At the r²SCAN + Landauer transport level, the hcp-Ru Σ7 (0001) twist GB with Co at the boundary (replacing Ru, 0.75 solute atoms per nm²) (remark: this method missed its lab check on pure metals' clean boundaries; what a magnetic solute adds depends strongly on the functional; the functionals differ on the solute's moment; may not be converged) shows a specific resistance of one spin channel alone (spin up) of 1.26 fΩ m² and a specific resistance of one spin channel alone (spin down) of 1.25 fΩ m².
According to optB88-vdW//rev-vdW-DF2, SiH4 adsorbed on Si-terminated CoSi2(111) precovered with 3.4 acac per nm² (1.49 nm² cell, acac: acetylacetonate) (remark: the same calculation in rev-vdW-DF2 missed its lab check on clean surfaces; the surface itself rearranges; the layer rearranges into a lower form than its reference; the layer has a lower arrangement that the search missed; the clean surface's cell may differ in width) has a change in adsorption energy from the clean surface (positive if weaker) of -0.02 eV.
At the DFT-HSE06 level, a Pt substitutional on Ti (Pt_Ti) in rutile (titanium dioxide) (charge -1, spin 1/2, about D2h symmetry, nucleus: Ti with 6 O at 1.91 to 2.01 Å, 2.95 Å from the atom with the most spin, mean of 2 alike) (remark: hardly checked against measurements for such a metal; much of the isotropic part may be the PAW potential's error; the orbital term is left out, and may be large) shows a principal ⁴⁷Ti hyperfine value (smallest in size) of 0.45 MHz, a principal ⁴⁷Ti hyperfine value (middle in size) of 1.40 MHz, a principal ⁴⁷Ti hyperfine value (largest in size) of 1.86 MHz and a core-polarization part of the isotropic ⁴⁷Ti hyperfine coupling of 1.52 MHz.
At the r²SCAN+rVV10 level, 4H-SiC(000-1) (top C atoms each bonded to one H) after replacing 3.1 H/nm² with Cl (0.98 nm² slab cell) (remark: on the hexagonally stacked one of this polytype's two terraces) shows a mean Bader charge (added Cl bonded to 1 C) of -0.32 e and a mean Cl-C bond length (added Cl bonded to 1 C) of 1.833 Å.